First-principles data

* single-layer WSe₂ with an amorphous HfO₂ overlayer, Se atom (bonded to 3 W at 2.51 to 2.52 Å; 3.1 Å from the defect's centre; 1.6 Å into the monolayer WSe2 from the interface) at an O dangling bond (backed by two Hf) with F in place of the O (charge 0; 1.4 Å into the amorphous HfO2 from the interface) in a stack: HSE06 ΔSCF on HSE06+D3(BJ) geometries (remark: atoms' shifts narrowly missed their lab check; one small model of the interface) E_B(Se 3d, with defect) − E_B(Se 3d, same atom without defect) -0.21 eV
* cubic indium monophosphide in F4̄3m, No. 216, C_P–Se_P, charge 0, atom: Se with 4 In at 2.71 to 2.80 Å, part of the defect: r²SCAN ΔSCF (remark: such values missed their lab check, which had only other elements; one k-point can split like atoms by about 0.3 eV) ΔE_B(Se 3d) relative to Se_P (q = +1) -0.32 eV, initial-state contribution to the Se 3d core-level shift relative to substitutional Se on the P site in charge state +1 -0.31 eV, final-state screening term in ΔE_B(Se 3d) relative to Se_P(q = +1) -0.01 eV